Computed values

Task: estimate the unimolecular rate theory on CCSD(T)//PBE0-D3(BJ) result for gaseous AlH(CH3)Br (10 Pa in 100 Pa of N2) (remark: the same calculation in ωB97M-V missed its lab check on main-group rates).
Answer: log10 of the total one-step unimolecular decomposition rate in s⁻¹ (100 °C) -26.3, log10 of the total one-step unimolecular decomposition rate in s⁻¹ (200 °C) -17.9, log10 of the total one-step unimolecular decomposition rate in s⁻¹ (300 °C) -12.4, log10 of the total one-step unimolecular decomposition rate in s⁻¹ (400 °C) -8.6 and temperature at which the total one-step unimolecular decomposition rate reaches 0.01 s⁻¹ 685 °C

Q: What does rev-vdW-DF2 give for AlCpI2 adsorbed on Al/Sc-terminated Al3Sc(111)?
A: The zero-point energy change on adsorption is -0.04 eV, the net Bader charge on the adsorbate is -1.01 e, the work function change on adsorption (one adsorbate per 1.16 nm²) is -0.05 eV and the highest harmonic wavenumber of the adsorbate is 3130 cm-1.

Q: What does rev-vdW-DF2//r²SCAN+rVV10 give for the etch reaction 1/2 Al2O3(s) + 3 Hacnac(g) → Al(acnac)3(g) + 1.5 H2O(g) (acnac = 4-iminopent-2-en-2-olate) of crystalline Al2O3 [R-3c] (remark: only r2SCAN+rVV10 has a lab check's verdict)?
A: The overall reaction energy per atom removed is 0.47 eV.

Q: What does B2GP-PLYP-D3(BJ)//ωB97X-D3(BJ) give for the GeCl2(OH) + Cl channel of gas-phase GeCl3(OH) dissociation (remark: not checked against measurements)?
A: The bond dissociation energy at 0 K is 3.85 eV.

Q: What does scalar-relativistic r²SCAN give for an isolated Sc⁰–Te⁰ atom pair (lowest electronic state found, head-on collision, by centre-of-mass energy) (remark: not checked against measurements)?
A: The distance of closest approach (at 1000 eV) is 0.609 Å and the distance of closest approach (at 3000 eV) is 0.420 Å.

Q: What does DD-RSH-CAM give for La on Zn's site in ZnInGaO4 [R3m]?
A: The distance from the La atom to its nearest neighbour, O (charge +1) is 2.21 Å and the displacement of the La atom from the lattice site (charge +1) is 0.11 Å.

Q: What does harmonic transition-state theory on rev-vdW-DF2 give for the step with initial state cyclo[C(CH(CH2)2)CHCC(CH3)(O)CHCH]* and final state cyclo[C(CH(CH2)2)CCHC(CH3)(O)CCH]* + H* on Ru (10-15) (remark: this method missed its lab check on barriers)?
A: The log10 of the forward rate constant in s⁻¹ (200 °C) is 6.4, the log10 of the forward rate constant in s⁻¹ (300 °C) is 7.6, the log10 of the forward rate constant in s⁻¹ (400 °C) is 8.5 and the log10 of the backward rate constant in s⁻¹ (300 °C, per site at unit coverages) is 6.1.

Task: estimate the LDA on r²SCAN+rVV10 geometries result for Y_Al at the 180° domain wall parallel to (10-10) in hexagonal wurtzite AlN (the zigzag inversion boundary IDB*, charge 0, one defect per 185 Å² of wall, wall moving held flat) (remark: not checked against measurements).
Answer: barrier for the wall to step through the defect (easier direction) 5.685 eV, barrier for the wall to step through the defect (harder direction) 5.870 eV, highest overall climb for the wall to pass the defect (easier direction) 5.895 eV, highest overall climb for the wall to pass the defect (harder direction) 5.895 eV and barrier for the same area of wall without the defect 5.791 eV

Task: estimate the PBEsol on HSE06 geometries result for the Fe_i-Ga_Si associate in Si (charge +1, spin 2, about Cs symmetry, nucleus: Si with 4 Si at 2.36 to 2.42 Å and 1 Fe at 2.72 Å, 2.72 Å from the atom with the most spin) (remark: the isotropic part lacks core polarization).
Answer: isotropic ²⁹Si hyperfine coupling a -3.98 MHz and axial ²⁹Si hyperfine coupling b (A∥ = a + 2b) -1.21 MHz

Task: estimate the transition-state theory on r²SCAN+rVV10 result for one Cl2 molecule in amorphous SiO2 (at one cell's bottleneck, in a ring of 7 Si and 7 O atoms, centred 2.2 Å from the nearest atom of the undisturbed glass, closest contact Cl to O 2.79 Å) (remark: not checked against measurements; a learned potential made the glass; may hold only below about 10^2 Pa; uncertain by an order of magnitude or more; a real film may be far more permeable).
Answer: log10 of the permeability in mol/(m s Pa) (that cell's, dilute gas, 25 °C) -42.2

Q: What does optB88-vdW//r²SCAN+rVV10 give for the reaction MeSH → CH3S* + H* (by C-H scission, with the H going to the surface's N; MeSH = methanethiol) on pristine (100) surface of TiN (1.16 nm² cell) (remark: r2SCAN+rVV10 missed its lab check on barriers)?
A: The activation barrier (from the adsorbed state) is 1.32 eV and the transition-state energy (relative to the separated reactants) is 0.53 eV.

Q: What does optB86b-vdW give for bilayer H-MoTe2 at 0° twist with one layer sliding from the AbA BcB to the AbA CaC configuration (at -2% biaxial strain, sites lettered from the bottom, anions in capitals) (remark: not checked against measurements)?
A: The lattice constant (fixed at the lone layer's with this strain) is 3.448 Å, the change in the electrostatic potential step (vacuum above minus below) is 90.7 mV, the switchable 2D polarization (half the magnitude of the change in the vertical dipole per area) is 0.402 pC/m, the 2D elastic constant C11 of one layer is 104.8 N/m and the 2D elastic constant C12 of one layer is 21.7 N/m.

Task: estimate the DFT (r2SCAN) result for a Zn atom (bonded to 4 O and 1 H; to 4 O without the defect; 1.71 Å from the defect) at an O vacancy holding one H (charge -1; as H on metal; the missing O was bonded to 4 Zn; nearest metals Zn at 1.1 Å, Zn at 1.6 Å, Zn at 2.2 Å, Zn at 3.2 Å and Zn at 3.3 Å) in non-crystalline In–Ga–Zn oxide with [In]:[Ga]:[Zn] = 1:1:4 (remark: not checked against measurements; a learned potential made the glass; metals trap two of the electrons, and in HSE06 such forms are almost never as stable as charge +1; includes a lasting rearrangement of the glass; without the cell's charged background, about 0.2 eV higher per unit of positive charge; with the core hole its sign may differ).
Answer: initial-state Zn 1s binding-energy shift (relative to its element's mean in the defect-free film) 0.24 eV and initial-state Zn 1s binding-energy shift (relative to the same atom without the defect) 0.53 eV

Q: What does HSE06 ΔSCF give for a Si atom (bonded to 4 Si at 2.36 to 2.47 Å; 1.9 Å from the defect's centre; 5.9 Å into the Si from the interface) at a Si vacancy (charge -1; spin moment 1 μB; 5.1 Å into the Si from the interface) in a stack of Si4O5N2 layer on the (001) surface of silicon (remark: atoms' shifts narrowly missed their lab check; one small model of the interface; the mean of any spin-split line; atoms move off their sites; the defect has rebonded away from its first site; the frozen core made Si's shifts 12% too large in test molecules)?
A: The core-level Si 2p binding-energy shift (relative to the same atom without the defect) is -0.18 eV.

Task: estimate the r²SCAN+rVV10 result for monoclinic P21/c Hf0.5Zr0.5O2 co-doped with Sc (3.12%) and Ta (3.12%) on the cation sublattice (stress-free, one quasi-random Hf15Zr15ScTaO64 cell).
Answer: monoclinic angle 99.2 degrees and volume per cation site 34.50 Å³

Task: estimate the r²SCAN+rVV10 with PBEsol's Born charges and ε∞ result for Sr3Ti2O7:La,Al (RP structure, 1 La_Sr and 1 Al_Ti per 2 f.u.) (lowest arrangement found, stress-free, space group Amm2, the ideal Ruddlesden-Popper cell's axes a ≤ b, single domain at 0 K and fixed strain) (remark: this method missed its lab check; functionals disagree on whether it's polar).
Answer: permittivity between fields of ±1 MV/cm (along b) 56.0, polarization induced by 1 MV/cm (along b) 4.87 μC/cm² and energy density stored at 1 MV/cm (along b) 2.40 J/cm³

Task: estimate the optB88-vdW//rev-vdW-DF2 result for the reaction CCHC(C)O* + O* → CCC(C)O* + OH* on Mo(321) (remark: not checked against measurements).
Answer: reaction energy (each species adsorbed separately) 0.84 eV

Task: estimate the HSE06 on r²SCAN+rVV10 geometries result for Ga0.75Sc0.25N:B (2.08 cat%), layered hexagonal structure with the layers fixed flat (stress-free, one quasi-random Ga35Sc12BN48 cell) (remark: this method missed its lab check).
Answer: computed band gap (counting any defect levels) 2.9 eV

Q: What does RPBE//rev-vdW-DF2 give for the CHCHCHCCH* → CHCHCCH* + CH* step on the Ni/Si-terminated NiSi(010) slab (bulk axes ordered b < a < c)?
A: The activation barrier from the adsorbed reactant is 1.50 eV.

Task: estimate the ωB97M-V/C-PCM//B3LYP-D4 result for Ga–As bond cleavage in Ga(OH)2(H2O)-AsH2 (a cluster model of GaAs) by H2SO4 in aqueous solution (3 further explicit waters, etchant at 1 mol/L, its parts already together, a path on which the metal first binds the new group) (remark: this method missed its lab check; the metal has fewer neighbors than in many solids, so may react far more easily than its film; the metal may hold too few waters; ωB97M-V's barriers on metals are below measured ones).
Answer: Gibbs energy barrier at 25 °C (largest rise from the reactants or any minimum reached first, even off the path) 86.5 kJ/mol and log10 of the Eyring rate per bond in s⁻¹ (25 °C, 1 mol/L of preassociated etchant) -2.4

Q: What does harmonic transition-state theory on RPBE//rev-vdW-DF2 give for CH3NH(a) → CH2NH(a) + H(a) on the Co(0001) facet?
A: The log10 of the forward rate constant in s⁻¹ (200 °C) is 5.2, the log10 of the forward rate constant in s⁻¹ (300 °C) is 6.6, the log10 of the forward rate constant in s⁻¹ (400 °C) is 7.5 and the log10 of the backward rate constant in s⁻¹ (300 °C, per site at unit coverages) is 7.2.

Q: What does transition-state theory on optB88-vdW//r²SCAN+rVV10 give for the reaction Si(nBu)(OH)3 → C4H11O3Si* + H* (by O-H scission; Si(nBu)(OH)3 = butyltrihydroxysilane) on clean (110) facet of W (1.13 nm² cell, gas at 10 Pa) (remark: r2SCAN+rVV10 missed its lab check on sticking probabilities; the adsorbed molecule has a nearly broken bond; with estimated vibrations)?
A: The Arrhenius activation energy of the reaction from the adsorbed state (250 °C) is 0.47 eV and the log10 of the rate constant of the reaction from the adsorbed state in s⁻¹ (250 °C) is 8.9.

Task: estimate the PBEsol on r²SCAN geometries result for vacancy-mediated migration of Ag in zirconium nitride ZrN [No. 225] (on Zr's site, paired with a vacancy of Zr) (remark: the same calculation in r2SCAN missed its lab check).
Answer: activation energy of diffusion at a fixed vacancy concentration 3.38 eV

Q: What does r²SCAN-D4//ωB97X-D3(BJ) give for dissociative ionization of gaseous Ir(C2H4)2 by electron impact to give Ir(C2H4) + C2H4⁺ + 2 e⁻ (remark: not checked against measurements)?
A: The thermochemical threshold energy at 0 K is 12.63 eV.